Crystal  Symmetry  Functional  Result
ordered PtSi₀.₅Ge₁.₅  P3m1  DFT-PBEsol  formation energy -0.06 eV per atom
BeCd₄SeTe₄  R3m  DFT-PBEsol  hole mass (harmonic mean over directions) 0.175 m_e